With r2SCAN meta-GGA, we obtain for an In atom (bonded to 6 O; 3.64 Å from the defect) at interstitial H (charge -1; as H on metal; nearest metals In at 1.8 Å, In at 2.0 Å, Ga at 2.8 Å, In at 3.0 Å and In at 3.6 Å) in amorphous oxide of In and Ga in the atomic ratio 1:2 (remark: such values missed their lab check, which had only other elements; a learned potential made the glass; usually not the lowest form at this charge; includes a lasting rearrangement of the glass) a ¹¹⁵In quadrupolar coupling constant C_Q of 153 MHz and a quadrupolar asymmetry parameter ηQ of 0.80.
With r2SCAN ΔSCF on r2SCAN+rVV10 geometries, we obtain for a surface Mo atom (bonded to 10 Mo, and to Al of the adsorbate; 0.1 Å below the adsorbate-free surface's top heavy atom; one of 2 alike) beside reacted AlMe2(OiPr) (split into C4H10AlO (on Mo) and CH3 (on Mo)) on clean Mo(110) (coverage 0.89 × 10¹⁴ cm⁻²) (remark: its lab check passed, but had no case like this; other products may be lower) a Mo 3d5/2 BE (vs. EF, one-point calibration to experiment) of 227.42 eV, a Mo 3d5/2 chemical shift referenced to the substrate's own Mo 3d5/2 line of -0.48 eV, an initial-state contribution to the Mo 3d5/2 core-level shift relative to the substrate peak of -0.43 eV and a relaxation contribution to the Mo 3d5/2 chemical shift with respect to the substrate peak of -0.05 eV.
With ωB97M-V//ωB97X-D3(BJ), we obtain for the reaction SiF₂(g) + e⁻ → SiF⁺(g) + F(g) + 2e⁻ (remark: not checked against measurements) a thermochemical threshold at 0 K of 13.83 eV.
Calculations on the reaction imidazole → N2C3H3* + H* (by N-H scission, opening one of the surface's Si-O bonds) on model SiOCH: methylated a-SiO₂, 2.8 Si-CH₃ nm⁻², 1.4 OH nm⁻² (1.45 nm² periodic slab, gas held at 10 Pa) with transition-state theory on r2SCAN+rVV10 (remark: this method missed its lab check on sticking probabilities; a lower path may exist; one patch of a glass that a learned potential made; the product can fall back, so it assumes a further step that takes 1 s; the slab may have a lower form; with estimated vibrations) yield a log10 of the net rate per site in s⁻¹ at 150 °C, ignoring competing reactions of -24.3, a log10 of the net rate per site in s⁻¹ at 250 °C, ignoring competing reactions of -22.2, a log10 of the net rate per site in s⁻¹ at 350 °C, ignoring competing reactions of -20.8 and a log10 of the net rate per site in s⁻¹ at 450 °C, ignoring competing reactions of -19.8.
With r2SCAN+rVV10, we obtain for B1-phase GaN with Mg occupying 4.17% and Zr occupying 4.17% of cation sites (cell and ions relaxed to zero stress, single Ga₄₄Mg₂Zr₂N₄₈ SQS cell) a mean atomic charge of Ga from Bader analysis of 1.75 e, a mean atomic charge of Zr from Bader analysis of 2.41 e, a mean atomic charge of Mg from Bader analysis of 1.72 e and a mean atomic charge of N from Bader analysis of -1.78 e.
With DFT (PBEsol), we obtain for randomly placed O atoms on N sites in Mo2N (space group I41/amd) (12.0 per 100 lattice sites, or 36% of the N sites) (remark: the perfect host distorts too; even the perfect host changes shape in PBEsol, so it may not keep this structure; a cell changed shape, which a film might not allow) a closest O···O contact of 2.54 angstrom, a shortest O–N distance of 2.58 angstrom, a shortest O–Mo distance of 2.07 angstrom, a closest N···N contact of 2.70 angstrom, a shortest N–Mo distance of 2.04 angstrom and a closest Mo···Mo contact of 2.61 angstrom.
Calculations on an isolated pair of neutral Cr and Ga atoms (lowest electronic state found, spin-unrestricted) with scalar-relativistic LDA (remark: unlike r2SCAN's) yield a number of excess majority-spin electrons at a distance of 1.6 Å of 3.
Calculations on one NH3 molecule in amorphous organosilicate dielectric (SiCOH) with a CH₂ bridge fraction of 0.25 (model composition Si₃₂C₁₆O₄₈H₃₂) (diffusion bottleneck in a single cell, its center 0.84 Å from the closest atom of the guest-free glass, closest contact d(H···H) = 1.97 Å) with transition-state theory on r2SCAN+rVV10 (remark: not checked against measurements; the glass is a bond-switching model; what the saddle joins is unconfirmed; a lower path may be missing; the top is approximate, as no saddle converged; uncertain by an order of magnitude or more; a real film may be far more permeable) yield a log₁₀ gas permeability in mol·m/(m²·s·Pa), that cell, dilute limit, 200 °C of -23.8 and a log₁₀ gas permeability in mol·m/(m²·s·Pa), that cell, dilute limit, 400 °C of -21.2.
With r2SCAN + T-matrix and Boltzmann transport, we obtain for an Al dopant on a Hf site in m-hafnium dioxide (charge +1, defect conc. 1E20 cm-3, w/o free-carrier scattering) (remark: this method missed its lab check on dopants that give free carriers; the defect's scattering is probably a little low; the host's anharmonic force constants fit less well than usual) a mean phonon-defect scattering rate τ⁻¹ at a frequency of 1.5 THz of 26 ns⁻¹, a mean phonon-defect scattering rate τ⁻¹ at a frequency of 2 THz of 100 ns⁻¹, a mean phonon-defect scattering rate τ⁻¹ at a frequency of 3 THz of 67 ns⁻¹, a mean phonon-defect scattering rate τ⁻¹ at a frequency of 4 THz of 95 ns⁻¹, a mean phonon-defect scattering rate τ⁻¹ at a frequency of 6 THz of 110 ns⁻¹ and a mean phonon-defect scattering rate τ⁻¹ at a frequency of 8 THz of 130 ns⁻¹.
With rev-vdW-DF2, we obtain for an ordered monolayer of the phosphonic acid C8H19O3P (R-PO(OH)2 → RPO3H* + ½ H2, R = octyl) on clean Cu(100) (Γ = 5.26 molecules nm⁻², 2/cell) (remark: not checked against measurements) a work function of the bare surface of 4.81 eV.
With r2SCAN meta-GGA, we obtain for an In atom (bonded to 5 O; 2.78 Å from the defect) at interstitial H (charge +1; as a hydroxyl; nearest metals Zn at 2.4 Å, Zn at 2.5 Å, In at 2.6 Å, In at 2.8 Å and Ga at 3.3 Å) in melt-quenched amorphous InGaZnO₄ (quench rate 3 K/ps) (remark: not checked against measurements; a learned potential made the glass; without the cell's charged background, about 0.2 eV higher per unit of positive charge; with the core hole its sign may differ) an initial-state In 1s core-level binding energy shift relative to the In average in the defect-free film of 0.58 eV and an initial-state contribution to the In 1s binding energy shift, referenced to the same atom with no defect present of 0.34 eV.
With r2SCAN+rVV10, we obtain for a C atom (bonded to 3 H and Si; one of 3 alike) of intact adsorbed SiMe3Cl on clean W(110) (coverage 0.88 × 10¹⁴ cm⁻²) (remark: at best metastable, as a reacted form is lower) a length of the shortest carbon–hydrogen bond of 1.09 angstrom, a max. C-H bond distance of 1.10 angstrom, a bonded C–Si distance of 1.85 angstrom and a height relative to the topmost heavy atom of the surface before adsorption of 3.6 angstrom.
Calculations on gaseous IrH2Cl2 (name: dichlorodihydridoiridium) with ωB97X-D3(BJ) yield an Ir–H distance (center to ligand) of 1.522 angstrom, an Ir–Cl distance (center to ligand) of 2.223 angstrom, a Cl-Ir-Cl bond angle of 171 deg, a chlorine–iridium–hydrogen angle of 93 deg and a H-Ir-H bond angle of 76 deg.
With ωB97M-V//ωB97X-D3(BJ), we obtain for the gas-phase ion-pair dissociation e⁻ + PS₂ → PS⁺ + S⁻ + e⁻ (remark: not checked against measurements) a thermochemical threshold at 0 K of 8.84 eV.
With r2SCAN+rVV10, we obtain for the reaction Si-O + H2O → Si-OH + H-O of one molecule with one Si-O bond in a-Zn₂SiO₄ (at one 1.62 Å bond picked for a low transition state, with the attacked Si bonded to 4 O, and the leaving O to 1 Si and 2 Zn at angles of 95° and 142° to the bond, in the product) (remark: a learned potential made the glass; other bonds change too; the attacked bond doesn't fully break) a Bader charge on Si at the site of attack of 3.22 e, a partial charge (Bader) on the leaving O of -1.42 e, a net atomic charge of the molecule's O from Bader analysis of -1.42 e and a QTAIM charge of the transferred H atom of 0.64 e.
With B2GP-PLYP-D3(BJ)//ωB97X-D3(BJ), we obtain for dissociative electron capture by gaseous VF₃ to give VF₂ + F⁻ (remark: not checked against measurements) a thermochemical threshold at 0 K of 1.72 eV.